## TaRh [P4/nmm], v$_{Rh}^{×}$, Rh-rich case, periodic cell with 32 atoms
r²SCAN results
formation energy: 1.95 eV